DFT results

low-density a-InGaZnO4 (ρ = 5.24 g/cm³), Ga atom (neighbours O at 1.80, 1.86 and 1.88 Å; H at 1.64 Å; nearest metal Zn at 2.98 Å; 1.64 Å from the defect) at an O vacancy holding two H (charge +2; as one H on metal and a hydroxyl; the missing O was bonded to 2 Ga and 1 Zn; nearest metals Ga at 1.7 Å, Ga at 1.9 Å, In at 4.0 Å, Ga at 4.0 Å and Zn at 4.2 Å)
functional: HSE06 on r2SCAN geometries
remark: such values missed their lab check; a learned potential made the glass; the sign means little, as η is near 1
quadrupole coupling C_Q of ⁷¹Ga: 14.1 MHz
field-gradient asymmetry η: 0.93

molecular O2 interstitial defect in a-In2O3, charge -1, as a superoxide ion, with O bonded to In at 2.26 Å, In at 2.40 Å, and O bonded to In at 2.34 Å, In at 2.48 Å
functional: r2SCAN
remark: a learned potential made the glass
O-O bond length: 1.314 Å
highest harmonic wavenumber of the defect's atoms, with the host held: 1196 cm-1
mean Bader charge of that O: -0.41 e